Computed values

r2SCAN on HSE06 geometries run on ZnO, substitutional Ir on the Zn site, charge +1, spin 1, about Cs symmetry finished: spin population summed over all Ir atoms = 1.35 electrons, spin population summed over all O atoms = 0.56 electrons, spin population summed over all Zn atoms = 0.08 electrons